First-principles data

Task: estimate the PBE result for tantalum pentoxide (Ta2O5) in Cmmm, #65.
Answer: energy relative to the Pmmn structure 0.41 meV/atom